At the r2SCAN+rVV10 level, the band of the bend of OH bonded to two Hf (the highest in wavenumber of 3 such; one mode per cell) at the reacting site after the step O-H* + O-MoO2Cl* → (O)2MoO2* + HCl (earlier: MoO2Cl2 binds at O-H and loses Cl as HCl) on hydroxylated (001)-oriented monoclinic HfO2 surface with 7.6 × 10¹⁴ bridging OH/cm² (1.1 nm² supercell) (remark: not checked against measurements; the product may have lower forms) shows an infrared intensity (per cell, field normal to the surface) of 0.1 km/mol.